DFT results

Calculations on Ga3In28AsO48 in P-1, No. 2 with HSEsol yield a volumetric mass density of 7.14 g/cc and an E_compound − E_competing phases of 34 meV atom⁻¹.

Calculations on Pd5SrSb3 in Cmcm, No. 63 with r2SCAN meta-GGA yield a heat of formation of -0.65 eV per atom.

With r2SCAN meta-GGA, we obtain for BaK2O2 in P-3m1, No. 164 a heat of formation of -1.77 eV per atom.

With r2SCAN, against HSE06's band edges, we obtain for the point defect Sb_Se in AlInCu2SeS3 in P1, No. 1 an acceptor CTL w.r.t. VBM of 1.26 eV and a min(ET − EV, EC − ET) for the deepest defect level of 0.61 eV.